half-Heusler TiNiGe, +0.8% uniaxial strain along [111] / PBEsol / hole conductivity effective mass (directional harmonic mean) 0.878 m₀ / energy relative to the unstrained structure 0.664 meV/atom / stress along the uniaxial loading direction (positive for tension) 1.946 GPa
H6 O2 S1 Si2 (#63) / LAK / hole conductivity effective mass (directional harmonic mean) 1.888 m₀
C10H4F2O2S (Pnma), at 3 GPa / r2SCAN+D3(BJ) / hole conductivity effective mass (directional harmonic mean) 4.192 m₀
Al1 Bi1 O3 (#12), on the lattice of ScBiO3 / mBJ / hole conductivity effective mass (directional harmonic mean) 2.333 m₀
BaCuTeF (P4/nmm), on the lattice of BaCuSeF / r2SCAN+D3(BJ) / hole conductivity effective mass (directional harmonic mean) 0.462 m₀
Cl1 Cs2 F5 Na1 Sb1 (#107) / mBJ (remark: doubtful) / hole conductivity effective mass (directional harmonic mean) 6.088 m₀
LiCuAlGaSe4 (Aem2) / r2SCAN (remark: doubtful) / hole conductivity effective mass (directional harmonic mean) 0.673 m₀
Li3 Nb1 O4 (#121) / AM05 (remark: doubtful) / hole conductivity effective mass (directional harmonic mean) 2.290 m₀
Au1 Br2 Cl1 Cs2 Rb2 (#10) / vdW-DF3-opt2 (remark: doubtful) / hole conductivity effective mass (directional harmonic mean) 1.485 m₀
Ba1 Bi1 Li1 (#194), +3.6% shear strain between [0001] and [1-100] / LDA / hole conductivity effective mass (directional harmonic mean) 0.123 m₀
Na3Ba3As2Bi (P-62m), at 4.5 GPa / BEEF-vdW / hole conductivity effective mass (directional harmonic mean) 0.270 m₀
chalcopyrite-type ZnGeP2, -0.5% biaxial strain in the (110) plane / PBEsol / hole conductivity effective mass (directional harmonic mean) 0.199 m₀ / energy relative to the unstrained structure 0.603 meV/atom / mean biaxial stress (tension positive) -0.912 GPa [experiment: unstrained ZnGeP2 (chalcopyrite, I-42d): hole mass 0.5 m_e]
Ge8 Mg3 O20 Sr1 (#6) / r2SCAN (remark: doubtful) / hole conductivity effective mass (directional harmonic mean) 3.285 m₀
Ni1 O8 Pt3 (#164), +2.25% biaxial strain in the (0001) plane / TASK / hole conductivity effective mass (directional harmonic mean) 2.579 m₀
ordered Mg0.5Zn0.5Se (#160), +0.8% biaxial strain in the (10-10) plane / r2SCAN / hole conductivity effective mass (directional harmonic mean) 0.430 m₀ / energy relative to the unstrained structure 0.931 meV/atom / mean biaxial stress (tension positive) 0.755 GPa
ordered Cd0.4Zn0.6S0.6Se0.4 (#160) / r2SCAN / hole conductivity effective mass (directional harmonic mean) 0.385 m₀